crystal & space group & system & method & remark & surface energy σ [J/m²] \\
\hline
monoclinic La2I5(001) & P21/m & 14.7 Å film & MACE-MPA-0 (machine-learned potential) & - & 0.07 \\
orthorhombic K2AuAgO4(010) & Amm2 & 6.4 Å film & MACE-MPA-0 (machine-learned potential) & - & 0.25 \\
tetragonal WPd4(001) & I4/m & 7.6 Å film & HSE06 hybrid DFT & doubtful: it includes the strain energy of another functional's geometry & 2.15 \\
cubic Hf2MnRh(110) & Fm-3m & 9.0 Å film & HSE06 hybrid DFT & doubtful: it includes the strain energy of another functional's geometry & 1.66 \\
Cd5OS4 & I-4m2 & (100) surface, 4.1 Å film & r²SCAN+D3(BJ) & doubtful: the cells may differ in a second way, such as a distortion that only some of them made, so their differences needn't come from the stated change & 0.56 \\
Ba3Ge4 & Immm & (100) surface, 4.2 Å film & HSE06 hybrid DFT & doubtful: it includes the strain energy of another functional's geometry & 0.54 \\
tetragonal Ni5Ga2Sb(100) & I4/mmm & 7.5 Å film & r2SCAN meta-GGA & - & 1.55 \\
monoclinic LaRuSi2(010) & P21/m & 4.1 Å film & DFT (PBEsol) & - & 1.49 \\
tetragonal TaAsO5(100) & P4/n & 6.6 Å film & r2SCAN meta-GGA & - & 1.07 \\
orthorhombic ZrCoSi(001) & Pnma & 14.1 Å film & HSE06 hybrid DFT & doubtful: it includes the strain energy of another functional's geometry & 2.77 \\
tetragonal Ti2Pd2Ag(100) & P4/mbm & 3.7 Å film & r2SCAN meta-GGA & - & 1.72 \\
In5Ge & Cmmm & (100) surface, 10.6 Å film & MACE-MPA-0 (machine-learned potential) & - & 0.27 \\
thenardite-type Cd2SiO4(001) & - & 8.9 Å film & DFT (PBEsol) & - & 0.86 \\
orthorhombic CoGa2(001) & Cmcm & 12.1 Å film & r²SCAN+rVV10 & - & 1.78 \\
RuPt & R-3m & (11-20) surface, 8.1 Å film & DFT-LDA & doubtful: it includes the strain energy of another functional's geometry & 2.88 \\
hexagonal TaCrB4(11-20) & P6/mmm & 4.6 Å film & r2SCAN meta-GGA & doubtful: it includes the strain energy of another functional's geometry & 3.00 \\